Simulation summary

vacant O site near the interface of orthorhombic-phase HfO₂(100) on amorphous SiO₂, 0.3 Å into the orthorhombic HfO2 from interface 1 by r2SCAN (remark: one site in one model; the same calculation in HSE06 missed its lab check) -> ε(+2/0) − E_VBM (orthorhombic HfO₂) 2.94 eV, ε(0/-1) − E_VBM (orthorhombic HfO₂) 4.18 eV, ε(-1/-2) − E_VBM (orthorhombic HfO₂) 4.34 eV
an O vacancy near the interface of orthorhombic HfO2(100) on amorphous Al2O3, 0.1 Å into the amorphous Al2O3 from interface 2, at a site bonded to 2 Al + 2 Hf by HISS (remark: one site in one model; a lower structure may be missing; the same calculation in HSE06 missed its lab check) -> ε(+2/0) − E_VBM (orthorhombic HfO₂) 4.97 eV